compound & symmetry & theory & result \\
\hline
CoRuSi$_{2}$ & P2$_{1}$ & r²SCAN & formation energy with respect to competing phases 15 meV atom⁻¹ \\
MgSb2 & P21/c & HSE06 & calculated direct gap E$_{g}$^dir 0.98 eV \\
Be$_{2}$BN(0001) surface & R-3m & r²SCAN & work function φ 5.3 eV \\
Hf$_{2}$AuC & P6$_{3}$/mmc & r²SCAN & rms electron velocity at the Fermi level 3.65 10⁵ m/s; a-axis plasma frequency 4.20 eV; plasma energy along the b direction 4.20 eV; plasma frequency ω$_{p}$ along c 3.50 eV \\
Cu$_{3}$Co$_{2}$RhO$_{6}$ & C2/m & r2SCAN+U & average volume per atom 10 A^3/atom \\
IrAlSi$_{6}$(11-20) surface & R-3m & r²SCAN & surface energy per unit area 1.4 J m-2 \\
TlLaS2 & R-3m & r2SCAN+rVV10 & density ρ 5.86 g cm⁻³; formation energy with respect to competing phases 5 meV atom⁻¹; atomisation energy per atom 4.91 eV atom⁻¹ \\
Mg5HgS6 & C2/c & r²SCAN & net magnetic moment μ 0.0 μ_B/atom \\
Sc$_{2}$WOs$_{3}$(10-11) surface & P6$_{3}$/mmc & LDA & work function φ 3.8 eV \\
2H-LiNbS$_{2}$ & - & r2SCAN+rVV10 & modulus of elasticity in shear 65 GPa; elastic modulus 156 GPa \\
Ti$_{4}$ON$_{4}$(110) surface & I4/m & PBEsol & surface energy per unit area 1.7 J m-2 \\
MgZnO2 & P-4m2 & r²SCAN & density ρ 4.28 g cm⁻³; formation energy with respect to competing phases 69 meV atom⁻¹; atomisation energy per atom 4.45 eV atom⁻¹ \\
Ba$_{3}$Sc$_{2}$Ir$_{2}$O$_{12}$ & Pn-3m & r²SCAN & calculated bandgap energy 0.1 eV \\
CsRbInSb$_{2}$ & Pnma & r2SCAN+rVV10 & K$_{0}$ 16 GPa \\
TiV$_{3}$Mn$_{6}$Fe$_{8}$Si$_{6}$ & P-3m1 & r²SCAN & density ρ 7.22 g cm⁻³; formation energy with respect to competing phases 28 meV atom⁻¹; atomisation energy per atom 4.66 eV atom⁻¹; electronic DOS g(E$_{F}$) 0.22 per eV per atom \\
RbScO2 & P63/mmc & r²SCAN & formation energy -2.9 eV atom⁻¹ \\